Computed values

Q: What does transition-state theory on HSE06-D3(BJ)//r2SCAN+rVV10 with a ωB97M-V cluster correction give for the reaction O-H* + Si2Cl6 → O-Si(SiCl3)Cl2* + HCl (first ligand exchange; SiCl3 = trichlorosilyl) on α-quartz SiO2(10-10) with 7.6 vicinal silanols per nm² (1.31 nm² cell) (remark: r2SCAN+rVV10 missed its lab check on barriers)?
A: The log_10 k(300 °C) for barrier crossing by the adsorbed reactant (k in s⁻¹) is 6.0 and the log_10 k(400 °C) for barrier crossing by the adsorbed reactant (k in s⁻¹) is 6.8.

Task: estimate the transition-state theory on r2SCAN+rVV10 result for the reaction NH3 → NH2* + H* (dissociative adsorption) on bare TiN(100) (1.16 nm² cell) (remark: this method missed its lab check on barriers; its electronic state is in doubt).
Answer: base-10 logarithm of the rate constant (s⁻¹) at 400 °C, with the adsorbed state as the initial state 5.3

Task: estimate the transition-state theory on HSE06-D3(BJ)//r2SCAN+rVV10 result for the etch step (*N)3Si(OH) + H2O(g) + H2O(g) → (*N)2Si(OH)2 + *NH + H2O(g) (H2O breaking the Si-N back bond, with a second H2O as the proton's relay) on β-Si$_{3}$N$_{4}$(10$\bar{1}$0) with a mixed termination of 4.5 NH$_{2}$ nm⁻² and 4.5 NH nm⁻² (1.32 nm² cell) (remark: r2SCAN+rVV10 missed its lab check on barriers).
Answer: log10 of the forward rate constant (s⁻¹) at 25 °C, starting from the adsorbed reactant -33.1, log10 of the forward rate constant (s⁻¹) at 250 °C, starting from the adsorbed reactant -14.1 and log10 of the forward rate constant (s⁻¹) at 600 °C, starting from the adsorbed reactant -3.9

Q: What does transition-state theory on ωB97M-V//r2SCAN+rVV10 give for the reaction Ge-H* + ZrCl4 → Ge-ZrCl3* + HCl (ligand exchange on a hydrogen-ended surface) on Ge(100)-(2×1):H, one H per surface dimer atom (1.28 nm² cell) (remark: not checked against measurements; the products lie above the transition state)?
A: The base-10 logarithm of the rate constant (s⁻¹) at 300 °C, with the adsorbed state as the initial state is -1.0 and the base-10 logarithm of the rate constant (s⁻¹) at 400 °C, with the adsorbed state as the initial state is 1.1.